Simulation summary

| crystal | space group | functional | bulk modulus K [GPa] |
|---|---|---|---|
| BaGa3Mg | I4mm, No. 107 | PET-OMAD-S (machine-learned potential) | 41 |
| ordered GaP0.5As0.25Sb0.25 | I-4, No. 82 | GFN1-xTB (tight binding) | 63 |
| ordered KCl0.2I0.8 | Immm, No. 71 | PET-MAD-S 1.6 (machine-learned potential) | 13 |
| LaRh2GaGe | I4mm, No. 107 | DFT-PBEsol | 126 |
| Mg4Pd3AuAl2 | C2, No. 5 | DFT-PBEsol | 91 |
| Mg3BN3 (magnesium boron nitride) | P6_3/m, No. 176 | DFT-PBEsol | 137 |
| TaPd6Al | P4/mmm, No. 123 | MACE-MPA-0 (machine-learned potential) | 195 |
| MoNb2N3 | Cm | PET-OMAD-S (machine-learned potential) | 311 |
| Ta3Ir4Cu | Pmmm, No. 47 | PET-MAD-S 1.6 (machine-learned potential) | 232 |
| Zr2ScFe3Pt6 | C2/m, No. 12 | DFT-PBEsol | 213 |
| La3GaO | P4/mmm, No. 123 | hybrid DFT (HSE06) | 58 |
| FeCo4Ge3 | P4/mmm, No. 123 | DFT-PBEsol | 180 |
| FeRhF6 | R-3, No. 148 | DFT (r2SCAN) | 41 |
| ordered HgSn0.5Si0.5As2 | I-4, No. 82 | SG4 | 61 |
| LiZrIrNi | F-43m, No. 216 | DFT-PBEsol | 150 |
| RbScCdBr6 | P312, No. 149 | DFT-PBEsol | 13 |